First-principles data

crystal	space group	system	functional	remark	result
adjacent Hf-on-W and O-on-Se substitution pair in suspended monolayer 2H-WSe2	-	-	r²SCAN+rVV10	-	q at EF = E_VBM + Eg/2 -1 e
2H-MoS2	P63/mmc	La dopant on a Mo site, Δμi = 0 for all elements, relative to the elemental phases	HSE06	not converged with the cell's size; a hybrid suits this metal reservoir poorly; not checked against measurements	lowest-formation-energy charge state at midgap -1 e
bixbyite In2O3	Ia-3	interstitial F, with the pure elements as reservoirs	rev-vdW-DF2 with HSE06 band edges	a lower state may be missing; the guest may have taken a host atom's site; not checked against measurements	lowest-formation-energy charge state at midgap 1 e
P on N's site beside a vacancy of N in free-standing monolayer h-BN	-	-	dielectric-dependent range-separated hybrid r²SCAN	-	q at EF = E_VBM + Eg/2 0.00 e; largest stable q (signed) 1 e; lowest accessible stable charge state q -1 e
Zr on Pt's site in free-standing monolayer 1T-PtSe2	-	-	r²SCAN+rVV10	-	q at EF = E_VBM + Eg/2 0.00 e
monolayer penta-PdSe2 (free-standing) containing Os_Pd	-	-	dielectric-dependent range-separated hybrid r²SCAN	-	q at EF = E_VBM + Eg/2 0.00 e; largest stable q (signed) 1 e; lowest accessible stable charge state q -1 e